| crystal | case | method | remark | ¹⁷O NMR quadrupolar coupling parameter C_Q [MHz] |
|---|---|---|---|---|
| amorphous Ga-Zn oxide (Ga:Zn = 1:1) | O atom (bonded to 2 Ga and 1 Zn; 2.44 Å from the defect) at an O vacancy (charge +2; the missing O was bonded to 1 Ga and 3 Zn; nearest metals Ga at 2.1 Å, Zn at 2.2 Å, Zn at 2.3 Å, Zn at 2.4 Å and Zn at 3.7 Å) | LAK on r2SCAN geometries | such values missed their lab check; a learned potential made the glass | 4.36 |
| glassy Ga₂O₃ | O atom (bonded to 3 Ga at 1.83 to 2.04 Å), melt-quench model no. 8, without defects | HSE06 on r2SCAN geometries | such values missed their lab check; a learned potential made the glass | 5.45 |
| amorphous In-Ga-Zn-O (In:Ga:Zn = 2:3:1) | O atom (bonded to 1 In and 2 Ga; 3.37 Å from the defect) at an O vacancy holding one H (charge +1; as H on metal; the missing O was bonded to 1 In and 2 Ga; nearest metals Ga at 1.8 Å, In at 2.2 Å, Ga at 2.5 Å, Ga at 3.4 Å and Ga at 3.8 Å) | LAK on r2SCAN geometries | such values missed their lab check; a learned potential made the glass | 5.76 |